DFT results

* hP12-WB2 (space group P63/mmc), C substituting for B (site 1 of 3), 1 in 32: DFT-PBE (remark: doubtful: it includes the strain energy of another functional's geometry) substitution energy E_sub 1.79 eV
* monoclinic SnGe4SeTe4 (space group Cm), iodine on the tellurium site (I_Te) (site 4 of 4), 1/12 substitution: DFT (LDA) (remark: doubtful: it includes the strain energy of another functional's geometry) substitution energy E_sub 0.05 eV